DFT results

Calculations on MgRuIrSi (space group F-43m) with r2SCAN yield a d_NN(Mg–Ir) of 2.58 Å, a d_NN(Mg–Ru) of 2.58 Å and a d_NN(Ru–Si) of 2.58 Å.
Calculations on Ba₃MgGa (space group Cmcm) with r2SCAN+rVV10 yield a magnitude of the Ga quadrupole coupling constant of 2.23 MHz and a Ga NQR frequency ν_NQR (highest line) of 1.15 MHz.
With r2SCAN+U, we obtain for RbCuCrF6 (space group C2) a formation enthalpy of -2.69 eV/atom.
Calculations on V₃W (space group Fm-3m) with r2SCAN yield an optical dielectric constant (real part, 633 nm) of 1.6 and an imaginary part of the dielectric function at 633 nm of 24.
Calculations on K₂AcPuS₄ (space group P2/m) with r2SCAN+rVV10 yield a magnetisation μ_0M of 0.25 T.
Calculations on Y3ScC2Te2 (space group P3m1) with r2SCAN yield a mean ε2 over 800–2500 nm (interband only, no Drude term) of 4.9.
Calculations on Ca₂CoRu₃Si₄ (space group P-4m2) with r2SCAN yield a formation enthalpy of -0.71 eV/atom.
Calculations on MgCr₂Se₄ (space group Fd-3m) with r2SCAN yield an absolute difference between majority- and minority-spin VBM energies of 0.11 eV and a spin splitting between the conduction band edges of 0.59 eV.
With r2SCAN, we obtain for TaCoRu (space group P6₃/mmc) a volume of 13.6 A^3/atom.
With r2SCAN+rVV10, we obtain for KTlAgCl₄ (space group Cmcm) an average volume of potassium atoms by Bader partitioning of 22.3 Å^3, an average volume of thallium atoms by Bader partitioning of 31.7 Å^3, an average volume of silver atoms by Bader partitioning of 15.2 Å^3 and an average volume of chlorine atoms by Bader partitioning of 30.5 Å^3.
Calculations on CaRu₆P₄ (space group P-6m2) with r2SCAN yield an optical dielectric constant (real part, 633 nm) of 3.8 and an imaginary part of the dielectric function at 633 nm of 20.
With r2SCAN, we obtain for CoSn (space group Pnma) an average volume of cobalt atoms by Bader partitioning of 14.1 Å^3 and an average volume of tin atoms by Bader partitioning of 19.8 Å^3.
With r2SCAN, we obtain for Ca₃AuZn₈ (space group R3m) an unscreened free-electron (Drude) plasma energy of 4.39 eV, an energy of the lowest-lying plasmon of 11.45 eV, a quasi-static Q_LSPR (−ε_1/ε_2) at 633 nm of 0.70, an absorptance averaged over the solar spectrum in the opaque limit of 27 %, a T_vis of a 10 nm film of 21 % and a width of the hyperbolic region of 0.00 eV.
Calculations on ScVCo₂Sb₂ (space group Pmn2₁) with r2SCAN yield an elastic stiffness constant C11 of 242 GPa, an elastic stiffness constant C12 of 98.9 GPa, an elastic stiffness constant C13 of 74.6 GPa, an elastic stiffness constant C22 of 234 GPa, an elastic stiffness constant C23 of 76.7 GPa and an elastic stiffness constant C33 of 264 GPa.
With r2SCAN, we obtain for Ti₄CuO₂ (space group Cmcm) an average volume of titanium atoms by Bader partitioning of 10.9 Å^3, an average volume of copper atoms by Bader partitioning of 20.0 Å^3 and an average volume of oxygen atoms by Bader partitioning of 10.2 Å^3.
Calculations on RbInP₂O₇ (space group P2₁/c) with r2SCAN yield a CBM effective mass of 0.52 m0.
With r2SCAN, we obtain for Rb₂CeAc₂O₆ (space group C2/m) a zz component of the Ac electric-field-gradient tensor in its principal axis system of 54.9 ×10²¹ V/m² and a η_Q(Ac) of 0.25.
With r2SCAN+rVV10, we obtain for K₂PdSe₂ (space group Immm) a K 3p electron count per atom (filled states) of 6.0, a potassium 3p band centre (filled states only, valence band top at zero) of -13.81 eV, a Pd 4d electron count per atom (filled states) of 9.0, a palladium 4d band centre (filled states only, valence band top at zero) of -2.25 eV, a Se 4p electron count per atom (filled states) of 4.9 and a selenium 4p band centre (filled states only, valence band top at zero) of -2.09 eV.
With r2SCAN+rVV10, we obtain for Al₂BiAs (space group I-42d) a zz component of the Al electric-field-gradient tensor in its principal axis system of -0.59 ×10²¹ V/m², a η_Q(Al) of 0.62, a magnitude of the Al quadrupole coupling constant of 2.08 MHz, an Al NQR frequency ν_NQR (highest line) of 0.587 MHz, a zz component of the Bi electric-field-gradient tensor in its principal axis system of -2.61 ×10²¹ V/m² and a η_Q(Bi) of 0.00.
Calculations on Gd₂IrPb (space group P4/mmm) with r2SCAN yield a volume of 24.6 A^3/atom.
Calculations on YMgB (space group Cmcm) with r2SCAN yield a formation enthalpy of -0.34 eV/atom.
With r2SCAN, we obtain for NiRh₄CuAl₂ (space group P4/mmm) a bulk modulus B_0 of 217 GPa.
Calculations on BaPdAl (space group P2₁3) with r2SCAN yield an imaginary part of the interband dielectric function at 3 eV of 8.2 and an imaginary part of the interband dielectric function at 5 eV of 3.1.
Calculations on Y6Ag2Ge (space group P-62m) with r2SCAN yield a mean Bader charge on yttrium atoms of 1.18 e, a mean Bader charge on silver atoms of -2.24 e and a mean Bader charge on germanium atoms of -2.62 e.